DFT results

When Zn3TeSe2 (Cc) is calculated with r2SCANh (remark: without LO-TO splitting), the maximum zone-center phonon frequency (no LO-TO splitting) is 218 cm^-1.
We ran r2SCAN with independent particles and HSE06's gap on Ruddlesden-Popper Ba2O4Sn (gap: HSE06, wavelength: 589, thickness: 500) and found that its spread in the absorption edge across light polarizations is 0.02 eV, its optical absorption coefficient α at 589 nm is 0.00 per μm, its photovoltaic efficiency limit for an absorber thickness of 500 nm is 0.0 %, its electronic contribution to the relative permittivity at the independent-particle level is 3.78 and its V_d is 37.3.
We ran r2SCAN+rVV10 on the (10-11) rhombohedral Hg5SeTe4 surface (R3m) and found that its γ_surf is 0.32 J/m^2.
When the (101) monoclinic AlBa2NdO5 surface (P2_1) is calculated with r2SCAN+rVV10, the γ_surf is 1.17 J/m^2.
When LaYTe3 (Cmcm) is calculated with r2SCAN, the density ρ is 5.93 g/cc, the E_compound − E_competing phases is 8 meV atom⁻¹ and the crystal binding energy relative to isolated atoms is 4.76 eV/atom.
When tetragonal BeCdP4Sn2 (I-4) (temperature: 300, mass of: Be, mass: 112.4) is calculated with Boltzmann equation in r2SCAN+rVV10, with Be's mass set to 112.4, the share of κ_lat due to interband phonon tunnelling at 300 K (r2SCAN, Boltzmann equation, mass substitution on one element) is 0.32 %, the r2SCAN BTE 4ph share of heat-carrying phonon scattering at T = 300 K with mass substitution on one element is 13.1 %, the mean free path above which phonons carry half of the heat at 300 K (Boltzmann transport equation, r²SCAN, altered mass for one element) is 227.8 nm, the r2SCAN phonon thermal conductivity in the a direction at 300 K from Boltzmann transport theory with one element's mass artificially altered is 25.71 W/mK, the phonon thermal conductivity along the b axis at T = 300 K from r²SCAN Boltzmann transport calculations with the mass of one atomic species modified is 25.71 W/mK and the κ_L along c at 300 K (r2SCAN BTE, mass of one atomic species changed) is 25.30 W/mK.
When monoclinic C4HfZr5 (C2/m) is calculated with Eliashberg theory (on r2SCAN's linear response, with PBEsol's spin-orbit correction), the electronic heat capacity coefficient calculated with r2SCAN, after any correction for spin-orbit interaction is 10.06 mJ/(mol K²), the r2SCAN superconducting critical temperature from the anisotropic Eliashberg equations with any spin–orbit coupling (SOC) correction applied is 0.0 K, the electron-phonon coupling constant is 0.26, the isotropic Eliashberg T_c is 0.0 K, the λ × mean-squared phonon energy from r2SCAN (SOC correction included, if any) is 398 meV² and the ω_log (r2SCAN, with any SOC correction) is 27.3 meV.
When CsDyS2 (P63/mmc) is calculated with r2SCAN, the mean atomic volume is 29.0 Å³/atom.
When tetragonal C4MoTa4 (I4/m) is calculated with r2SCAN, at 300 K with vibrations, the vibrationally corrected r²SCAN volume at 300 K is 11.99 Å³/atom.
We ran r2SCAN+rVV10 on monoclinic AsBaF (P2_1/m) and found that its shear modulus μ is 20 GPa and its E is 51 GPa.
When hexagonal Ba3ScTe5 (P6_3/mcm) is calculated with r2SCAN+rVV10, the formation enthalpy is -1.82 eV/atom.
When rock-salt MgS (Fm-3m) is calculated with DD-r2SCANH, the calculated bandgap is 4.70 eV.
We ran r2SCAN on the (10-1) monoclinic MoN6Ti5 surface (C2/m) and found that its workfunction is 2.91 eV.
We ran r2SCAN on monoclinic BiCsO2 (C2/c) and found that its formation enthalpy is -1.45 eV/atom.
When tetragonal Ge2Ni2Pu (P4/nmm) is calculated with r2SCAN, with independent particles, the Im(ñ) of the film at 248 nm is 2.23 and the refractive index n of the film at 248 nm is 2.29.
When NaReO4 (I41/a) is calculated with DD-RSH-CAM with spin-orbit coupling, the calculated bandgap is 7.05 eV.